Compound & Symmetry & System & Method & Result \\
\hline
Ga$_{2}$SnPbSe$_{2}$ & Cm, #8 & lattice parameters set to Ga$_{2}$SnGeSe$_{2}$ values & LDA & density of states within about 0.2 eV of the Fermi level 0.368 states/eV per atom \\
OsO2 & P42/mnm & +5.4% shear strain between [110] and [001] & optB86b-vdW & density of states within about 0.2 eV of the Fermi level 0.533 states/eV per atom; energy relative to the unstrained cell 10.07 meV/atom; shear stress 5.489 GPa \\